DFT results

Crystal & System & Theory & Frequency of the lowest Γ-point optical mode (negative values denote imaginary frequencies) [cm⁻¹] \\
\hline
1T-PtS$_{2}$ & +2.25% shear strain between [1-100] and [0001] & rev-vdW-DF2 & 291.8 \\